First-principles data

We ran EV93 on the (100) surface of Ni3Sn2Sb in Cmcm (17.7 Å film) and found that its theoretical electronic band gap is 0.00 eV. When InRh2Zr2 in P4/mbm is calculated with HSE06, the theoretical electronic band gap is 0.00 eV. When the (10-10) facet of Ag3Y3Si2Ge in P-62m (12.1 Å film) is calculated with HSE06, the theoretical electronic band gap is 0.00 eV. We ran r2SCANh on SnGaAl4La3O14 in C2 and found that its theoretical electronic band gap is 5.56 eV. When the (110) surface of SrCuMnSe3 in Cmcm (7.5 Å film) is calculated with HSE06 (remark: doubtful), the theoretical electronic band gap is 0.24 eV. When the (010) facet of HgSnS2 in P-1 (10.4 Å film) is calculated with HSEsol, the theoretical electronic band gap is 0.00 eV. We ran evGW@r2SCAN on CoPS in Pmn21 and found that its theoretical electronic band gap is 1.53 eV. Measurements on CoPS (pyrite-type derivative, tetragonal) find a band gap of 0.4 eV (298 K). We ran HSE06 on KNa3Ag2SbBi in Pm and found that its theoretical electronic band gap is 0.99 eV.